Computed values

| Formula | Symmetry | Theory | Mean atomic volume [Å³ per atom] |
|---|---|---|---|
| Pd₄Au₅ | C2/m | vdW-DF | 18.0 |